Computed values

Formula & Space group & Functional & Width of hyperbolic range [eV] & Mean interband ε2 from 800 to 2500 nm \\
\hline
tetragonal CaGePt$_2$Si & P4/nmm & DFT (r2SCAN) & 0.00 & 40 \\
NiIr2Zn4 & I4/mmm & DFT (r2SCAN) & 0.00 & 35 \\
Sc6PSe5 & C2/m & DFT (r2SCAN) & 0.10 & 34 \\
monoclinic Au$_3$Ga$_2$Y$_2$ & C2/m & DFT (r2SCAN) & 0.00 & 34 \\
tetragonal Ag$_3$HfSc$_4$ & P4/mmm & DFT (r2SCAN) & 0.00 & 31 \\
rhombohedral As$_3$La$_8$SbTe$_4$ & R$\bar{3}$m & r2SCAN+rVV10 & 0.00 & 4.1 \\
tetragonal Fe$_8$Mn & I4/mmm & DFT (r2SCAN) & 0.00 & 45 \\
Sr4Tl2N & I41/amd & DFT (r2SCAN) & 0.17 & 15 \\